formula; symmetry; case; functional; remark; formation energy [eV/atom]
V2CoIrSi2; P-4m2; -; DFT-PBEsol; -; -0.6
orthorhombic AlCu₃Pt; Imm2; -; WC; doubtful: it includes the strain energy of another functional's geometry; -0.4
BiInSb2Te6; C2; C2 order with 58% unlike pairs; DFT-HSE06; doubtful: it includes the strain energy of another functional's geometry; -0.1
rhombohedral AgSmTe₂; R-3m; -; PET-OMat-S (machine-learned potential); -; -0.9
monoclinic Ga₂SSeTe; Pm; -; HSE06+D3(BJ); doubtful: it includes the strain energy of another functional's geometry; -0.6
orthorhombic Sn₂InPd₄Sb; Pmm2; -; PET-OMat-S (machine-learned potential); -; -0.4
cubic Ni₇Sb; Fm-3m; -; DFT-PBEsol; -; -0.1
orthorhombic TaSr₃N₃; Cmcm; -; BLYP; doubtful: it includes the strain energy of another functional's geometry; -1.3